At the HSE06 on r2SCAN geometries level, an O atom (bonded to 1 Ga and 2 Zn; 3.26 Å from the defect) at interstitial H (charge -1; as H on metal; nearest metals Zn at 1.7 Å, Zn at 1.7 Å, Zn at 1.8 Å, In at 2.9 Å and Zn at 3.3 Å) in amorphous In-Ga-Zn-O (In:Ga:Zn = 5:1:6) (remark: such values missed their lab check; a learned potential made the glass; usually not the lowest form at this charge; includes a lasting rearrangement of the glass; the sign means little, as η is near 1) shows a ¹⁷O C_Q of -2.91 MHz.
At the HSE06 on r2SCAN geometries level, an O atom (bonded to 1 In, 1 Ga and 1 Zn; to 1 In, 1 Ga and 2 Zn without the defect; 3.20 Å from the defect) at interstitial H (charge -1; as a hydroxyl; nearest metals In at 2.5 Å, Zn at 2.6 Å, In at 2.8 Å, Zn at 2.8 Å and Zn at 2.8 Å) in low-density amorphous InGaZnO4 (4.75 g/cm³) (remark: such values missed their lab check; a learned potential made the glass; metals trap two of the electrons, and in HSE06 such forms are almost never as stable as charge +1; includes a lasting rearrangement of the glass; the sign means little, as η is near 1) shows a ¹⁷O C_Q of -5.21 MHz.
According to r2SCAN, an O atom (bonded to 2 In and 2 Zn; 2.87 Å from the defect) at interstitial H (charge -1; as a hydroxyl; nearest metals Zn at 2.6 Å, In at 2.7 Å, In at 2.8 Å, Zn at 2.9 Å and Zn at 2.9 Å) in amorphous InZnO_x (In/Zn = 1/3) (remark: such values missed their lab check; a learned potential made the glass; it may ionize in a larger cell; metals trap two of the electrons, and in HSE06 such forms are almost never as stable as charge +1; the sign means little, as η is near 1) has a ¹⁷O C_Q of 2.03 MHz and an EFG asymmetry parameter η of 0.90.
According to HSE06 on r2SCAN geometries, an O atom (bonded to 1 In, 1 Ga and 1 Zn; 3.05 Å from the defect) at an O vacancy holding one H (charge -1; as H on metal; the missing O was bonded to 2 In and 2 Zn; nearest metals Zn at 1.8 Å, Zn at 1.9 Å, In at 2.1 Å, In at 2.5 Å and Zn at 3.6 Å) in amorphous In-Ga-Zn oxide (In:Ga:Zn = 4:2:3) (remark: such values missed their lab check; a learned potential made the glass; it may ionize in a larger cell; metals trap two of the electrons, and in HSE06 such forms are almost never as stable as charge +1) has a ¹⁷O C_Q of 4.74 MHz.
At the r2SCAN level, an O atom (bonded to 4 In; 3.23 Å from the defect) at an O vacancy holding two H (charge 0; as two H on metals; the missing O was bonded to 4 In; nearest metals In at 2.0 Å, In at 2.2 Å, In at 2.3 Å, In at 2.6 Å and In at 3.7 Å) in glassy In2O3 (remark: such values missed their lab check; a learned potential made the glass) shows a ¹⁷O C_Q of -2.78 MHz and an EFG asymmetry parameter η of 0.82.
According to r2SCAN with semicore states, an O atom (bonded to 2 Ga and 1 Zn at 1.83 to 1.94 Å) in amorphous In-Ga-Zn-O (In:Ga:Zn = 1:3:2) (pristine structure from quench run 1) (remark: such values missed their lab check; a learned potential made the glass) has a ¹⁷O C_Q of 5.43 MHz.
According to LAK on r2SCAN geometries, an O atom (bonded to 1 In, 2 Ga and 1 Zn; 3.74 Å from the defect) at an O vacancy (charge +2; the missing O was bonded to 2 In, 1 Ga and 1 Zn; nearest metals Ga at 2.1 Å, Zn at 2.4 Å, In at 2.4 Å, In at 2.6 Å and Ga at 3.2 Å) in amorphous In-Ga-Zn-O (In:Ga:Zn = 2:1:2) (remark: such values missed their lab check; a learned potential made the glass) has a ¹⁷O C_Q of -2.37 MHz.
According to r2SCAN, an O atom (bonded to 1 In, 1 Ga and 2 Zn; 3.20 Å from the defect) at an O vacancy holding one H (charge +1; as H on metal; the missing O was bonded to 3 In and 1 Zn; nearest metals In at 2.0 Å, In at 2.2 Å, Zn at 2.3 Å, In at 2.4 Å and Zn at 3.2 Å) in amorphous In-Ga-Zn oxide (In:Ga:Zn = 4:1:1) (remark: such values missed their lab check; a learned potential made the glass) has a ¹⁷O C_Q of 2.20 MHz and an EFG asymmetry parameter η of 0.73.